Simulation summary

Crystal & Symmetry & System & Functional & Result \\
\hline
C8H4N2S2 & P21/c & at 2 GPa & rVV10 & calculated smallest direct gap 2.684 eV \\
Y₅Ge₃ & P6₃/mcm, no. 193 & under 1.5 GPa & r²SCAN & density of states within about 0.4 eV of the Fermi level 0.518 states/eV per atom \\
LuHfZr₂N₄ & P2/m, no. 10 & - & PBEsol & volume 11.9 Å³/atom \\
ordered Ta₀.₅Nb₀.₅ & Pmm2, no. 25 & - & HSE06 & calculated band gap 0.00 eV \\